- La2Te2S (space group R-3m), -3% biaxial strain in the (0001) plane: r2SCAN+D4 mean electron mass 0.49 m_e